[r2SCAN] Ga6Al5InAs3Sb9 (Cm): electron band mass = 0.09 m_0
[r2SCAN] ordered GaAlSi0.25Ge0.75O5 (P1): electron band mass = 0.38 m_0
[r2SCAN+rVV10] brucite-type CdH2O2: electron band mass = 0.33 m_0
[vdW-DF-cx] ordered Ga0.5Sc0.5AlBN3 (Cm): electron band mass = 1.68 m_0
[GLLB-SC] TlBiSeTe (R3m): electron band mass = 0.14 m_0
[r2SCAN+rVV10] PbBi2Se4 (R-3m), two-dimensional (2D) nanosheet, 2-layer slab: electron band mass = 0.12 m_0
[PBE] ScAlO3 (Cm): electron band mass = 1.97 m_0
[GLLB-SC] Ga5P2As3 (Cm): electron band mass = 0.08 m_0
[SCAN] ordered Hf0.5Zr0.25Ti0.25NBr (Fmm2), two-dimensional (2D) nanosheet, layer count 1: electron band mass = 0.37 m_0
[PBE] BaPbTi2O6 (I4mm) (remark: doubtful): electron band mass = 0.86 m_0
[TPSS] Y3BiO4Se2 (Amm2): electron band mass = 0.91 m_0
[PBEsol] ScInO3 (R32): electron band mass = 0.34 m_0
[LDA (VWN)] r-BN (R3m): electron band mass = 0.50 m_0
[LDA] In4Ga2Se5S (Cm), two-dimensional (2D) nanosheet, layer count 1: electron band mass = 0.18 m_0
[revPBE] Na2Li2Se3S (P3m1): electron band mass = 0.28 m_0
[PBE] ordered HfTi2Si0.5Ge0.5O8 (I222) (remark: doubtful): electron band mass = 0.93 m_0
[PBEsol] ordered Ga0.2Al0.6In0.2Sb (Cm): electron band mass = 0.05 m_0
[PBE] ordered Mg0.4Cd0.4Zn0.2S0.6Se0.4 (P1): electron band mass = 0.17 m_0
[PBEsol] ordered LiTa0.5Nb0.5O3 (R-3): electron band mass = 0.60 m_0
[r2SCAN+rVV10] TiSnSe4O12 (P-1): electron band mass = 2.40 m_0
[SCAN] ScIn2Al3N6 (Cm): electron band mass = 0.25 m_0
[PBEsol] Sn2GeSeTe2 (P3m1): electron band mass = 0.36 m_0
[PBEsol] ordered Sn0.5SiGe1.5N4 (Pm): electron band mass = 0.31 m_0
[PBE] In3SbS4 (I-43m) (remark: doubtful): electron band mass = 0.36 m_0